According to HSE06, Si on As's site next to Si on As's site in zinc-blende GaAs (space group F-43m) (charge -1, spin 1/2, about C2v symmetry, nucleus: As with 4 Ga at 2.45 to 2.46 Å, 8.05 Å from the atom with the most spin, mean of 2 alike) (remark: probably depends on the cell's size) has an arsenic-75 quadrupolar coupling constant C_Q of 8.83 MHz, a η_Q of 0.22, a site spin magnetisation (Voronoi-cell integration) of 0.019 electrons and a p-projected spin magnetization within the atom's PAW sphere of 0.012 electrons.